DFT results

## O/Au(111) with 13.7 O atoms nm⁻² adsorbed on the originally clean surface, reaction H2O(g) → O(surface) + H2(g), surface unit cell of 0.87 nm²
RPBE//r2SCAN+rVV10 results
remark: r2SCAN+rVV10 missed its lab check; a rebuilt layer, which a real surface needn't reach
average ΔE of reaction over the coverage range from zero to the present coverage: 2.64 eV

## partially Cl-substituted Ge(111):H (one H per top Ge atom, 0.8 H nm⁻² exchanged for Cl), reaction H(surface) + 1/2 Cl2(g) → Cl(surface) + 1/2 H2(g), surface unit cell of 1.25 nm²
r2SCAN+rVV10 results
remark: this method missed its lab check on metals
average ΔE of reaction over the coverage range from zero to the present coverage: -1.71 eV

## silicon (111) surface, initially bare with a (2×2) adatom and rest-atom structure, with 11.7 × 10¹⁴ Cl atoms/cm² adsorbed, reaction Cl(g) → Cl(surface), surface unit cell of 1.53 nm²
rev-vdW-DF2//r2SCAN+rVV10 results
remark: r2SCAN+rVV10 missed its lab check on metals; a rebuilt layer, which a real surface needn't reach
average ΔE of reaction over the coverage range from zero to the present coverage: -3.60 eV

## fluorine-modified α-Al₂O₃(11̄02) (1.6 O/nm² of the bare surface replaced, each by 2 F), reaction O(surface) + 2 HF(g) → 2 F(surface) + H2O(g), surface unit cell of 1.22 nm²
RPBE//r2SCAN+rVV10 results
remark: not checked against measurements; a rebuilt layer, which a real surface needn't reach
average ΔE of reaction over the coverage range from zero to the present coverage: -1.85 eV
average reaction energy from 0.8 per nm² to this coverage: -1.90 eV

## F-for-NH₂ exchanged GaN(101̄0) at 2.0 per nm², with one NH₂ on each top Ga and one H on each top N before the exchange, reaction NH2(surface) + 1/2 F2(g) → F(surface) + 1/2 N2(g) + H2(g), surface unit cell of 0.99 nm²
rev-vdW-DF2//r2SCAN+rVV10 results
remark: not checked against measurements
average ΔE of reaction over the coverage range from zero to the present coverage: -2.78 eV

## 4H-SiC(000-1), with one H on each top C atom, after replacing 6.1 H per nm² by Cl, reaction H(surface) + HCl(g) → Cl(surface) + H2(g), 0.98 nm² cell
RPBE//r2SCAN+rVV10 results
remark: r2SCAN+rVV10 missed its lab check on metals; on the hexagonally stacked one of this polytype's two terraces
average ΔE of reaction over the coverage range from zero to the present coverage: 1.24 eV
average reaction energy from 3.1 per nm² to this coverage: 1.50 eV

## fluorinated rutile GeO₂(110) surface (5.6 terminal and 5.6 bridging F per nm²) after adsorption of 7.5 HF per nm², reaction HF(g) → HF(surface, split or whole), surface unit cell of 1.07 nm²
RPBE//r2SCAN+rVV10 results
remark: not checked against measurements; a rebuilt layer, which a real surface needn't reach; sensitive to the slab's thickness
average ΔE of reaction over the coverage range from zero to the present coverage: -0.35 eV
average reaction energy from 5.6 per nm² to this coverage: -0.23 eV

## F/Pd(111) with 5.1 F atoms nm⁻² adsorbed on the originally clean surface, reaction 1/2 F2(g) → F(surface), surface unit cell of 0.79 nm²
rev-vdW-DF2//r2SCAN+rVV10 results
remark: r2SCAN+rVV10 missed its lab check; its electronic state is in doubt; r2SCAN+rVV10's magnetism here may be an artefact
average ΔE of reaction over the coverage range from zero to the present coverage: -2.12 eV
average reaction energy from 3.8 per nm² to this coverage: -2.03 eV

## initially bare β-Si3N4(10-10), after replacing 2.3 N per nm² by 3 Cl each, reaction N(surface) + 3 HCl(g) → 3 Cl(surface) + NH3(g), 1.32 nm² cell
r2SCAN+rVV10 results
remark: not checked against measurements; a rebuilt layer, which a real surface needn't reach
average reaction energy from 1.5 per nm² to this coverage: -4.22 eV

## rearranged form of bare monoclinic ZrO2(001), after adsorbing 8.4 HBr per nm², reaction HBr(g) → HBr(surface, split or whole), 1.07 nm² cell
RPBE//r2SCAN+rVV10 results
remark: not checked against measurements; a rebuilt layer, which a real surface needn't reach
average ΔE of reaction over the coverage range from zero to the present coverage: -0.60 eV
average reaction energy from 5.6 per nm² to this coverage: -0.59 eV

## I/Ru(101̄0) with 1.1 I atoms nm⁻² adsorbed on the originally clean surface, reaction HI(g) → I(surface) + 1/2 H2(g), surface unit cell of 0.92 nm²
rev-vdW-DF2//r2SCAN+rVV10 results
remark: r2SCAN+rVV10 missed its lab check; r2SCAN+rVV10's magnetism here may be an artefact
average ΔE of reaction over the coverage range from zero to the present coverage: -2.40 eV

## initially adsorbate-free p(2×2) buckled-dimer Si₀.₅Ge₀.₅(100), bearing 4.9 adsorbed Cl atoms per nm², reaction HCl(g) → Cl(surface) + 1/2 H2(g), surface unit cell of 1.23 nm²
HSE06//r2SCAN+rVV10 results
remark: r2SCAN+rVV10 missed its lab check on metals; one random arrangement of the alloy
average ΔE of reaction over the coverage range from zero to the present coverage: -1.38 eV